Simulation summary

Q: What does r²SCAN give for Rh1 Ti2 [I4/mmm]?
A: The average Fermi velocity is 4.308 10⁵ m/s.

Q: What does optB88-vdW give for Cu1 Ga1 Ni2 [P4/mmm] (strained +6.75% in shear between [110] and [001]) (remark: doubtful)?
A: The average Fermi velocity is 3.853 10⁵ m/s.